When the niobium triselenide (1 0 1) surface [No. 11] is calculated with r2SCAN+rVV10, the surface energy is 0.2 J/m².
When the (10-10) surface of Ta8Ru [R-3] is calculated with r2SCAN+rVV10, the work function is 4.8 eV.
We ran r2SCAN+U on the monoclinic vanadium sesquioxide (1 1 -1) surface and found that its adsorption energy of H2O on a metal or metalloid ion is -1.20 eV, its adsorption energy of NH3 on a metal or metalloid ion is -1.32 eV and its adsorption energy of H2O on a metal or metalloid ion less that of NH3 is 0.12 eV.
When Ca3 Rh1 Sn3 [No. 12] is calculated with DFT-r2SCAN, the density is 5.13 g/cm³, the energy above competing phases is 1 meV/atom, the cohesive energy is 3.80 eV/atom and the states at Fermi level is 0.45 per eV per atom.
When Ba3ZnON2 [P4/mmm] is calculated with r2SCAN+rVV10, the bulk modulus is 67 GPa.
We ran G0W0@r2SCAN (with r2SCAN's spin-orbit coupling added) on Bi1 Lu1 O4 [No. 13] and found that its calculated excess of the least direct gap over the band gap by G0W0 with spin-orbit coupling is 0.05 eV.
When KWBr6 [Cm] is calculated with DFT-r2SCAN, the formation energy is -0.9 eV per atom.
When a nitrogen vacancy defect (VN) in In2 Mg1 N2 [No. 166] is calculated with the study of a defect (r2SCAN, against HSE06's band edges), the defect's formation energy in mid-gap, under the growth that favours it is 0.34 eV.
We ran DD-r2SCANH with spin-orbit coupling on Ca7 O40 Pb1 Ti16 [No. 42] and found that its calculated band gap is 5.0 eV.
When Cu1 Rh1 Te4 [No. 10] is calculated with DFT-r2SCAN, the density is 7.28 g/cm³, the energy above competing phases is 7 meV/atom, the cohesive energy is 3.33 eV/atom and the states at Fermi level is 0.30 per eV per atom.
We ran HSE06+D3 on Ge1 In1 Se1 [No. 166] and found that its calculated band gap is 0.8 eV.
When In2 O5 V1 [No. 33] is calculated with r2SCAN+U (remark: the magnetic order is undecided), the largest atomic moment is 0.75 μB, the magnetisation is 0.12 T and the lead of parallel spins over the best other order is 1 meV per magnetic atom.
We ran DFT-r2SCAN on Ag1 As24 N8 Sn15 Zn16 [No. 1] and found that its density is 5.83 g/cm³, its energy above competing phases is 123 meV/atom, its cohesive energy is 2.94 eV/atom and its states at Fermi level is 0.00 per eV per atom.
When ordered Sr<sub>0.5</sub>Ca<sub>0.5</sub>O [No. 141] is calculated with DFT-r2SCAN, the formation energy is -3.1 eV per atom.
We ran DFT (LDA) on the (210) surface of B20 PtAl [P213] and found that its work function is 4.7 eV.
We ran DFT-HSE06 on BaCa(CO3)2 [P21/m] and found that its calculated least direct gap is 6.76 eV and its calculated band gap with spin-orbit coupling is 6.72 eV.
We ran DFT-r2SCAN on helium at an interstitial site (He<sub>i</sub>) in Al1 C3 Mo2 Nb2 [No. 194] and found that its binding energy of one added He atom is -2.88 eV, its volume that one added He atom takes up is 6.1 Å³ and its change of the cell's net moment with one He atom added is 0.00 μB.
We ran r2SCAN+U on Cr1 Mn3 O16 P4 [No. 6] and found that its largest atomic moment is 3.30 μB, its magnetisation is 0.04 T and its lead of parallel spins over the best other order is -8 meV per magnetic atom.
We ran r2SCAN+U on the Li3 Ni5 O10 (0 1 -1) surface [No. 1] and found that its surface energy is 0.7 J/m².
When Mo1 Ta3 W6 [No. 123] is calculated with DFT-r2SCAN, the density is 17.65 g/cm³, the energy above competing phases is 4 meV/atom, the cohesive energy is 7.85 eV/atom and the states at Fermi level is 0.38 per eV per atom.
When AgHf14ZrO32 [P1] is calculated with PBE0, the density is 9.58 g/cm³ and the energy above competing phases is 69 meV/atom.
When Al on Ti's site in ZnTiN2 [Pna21] is calculated with r2SCAN, against HSE06's band edges, the defect's donor level, below the conduction-band bottom is 3.16 eV, the defect's deepest level, from the nearer band edge is 0.38 eV and the Al's acceptor level above the valence-band top is 0.38 eV.
We ran DFT-r2SCAN on the Ag1 Ru1 Te4 (1 0 0) surface [No. 10] and found that its work function is 5.1 eV.
We ran DFT-r2SCAN on Hf2 Si2 Zr1 [No. 127] and found that its elongation of the equilibrium shape is 1, its flatness of the equilibrium shape is 1.03, its share of the equilibrium shape on its main form of face is 45.3 %, its mean surface energy of the equilibrium shape is 2.10 J/m², its formation energy of a 5 nm particle is -0.555 eV per atom and its sphericity of the equilibrium shape is 0.96.